Compound	Space group	Method	Birefringence at 248 nm from the HSE06 band structure	Refractive index n at 248 nm from the HSE06 band structure
ordered Mg0.25Zn0.75O	Cm	HSE06	0.022	1.90
ordered CuIn0.5Al0.5SeS	P1	HSE06	0.169	2.99
GdSeF	P4/nmm	HSE06	0.092	3.17
V2WO8	Cm	HSE06	0.757	2.69
Cu2MgIn2S5	Cm	HSE06	0.114	2.78
Bi2TeO6	Cmce	HSE06	0.056	2.69
AlSiO3	P-31m	HSE06	0.004	1.79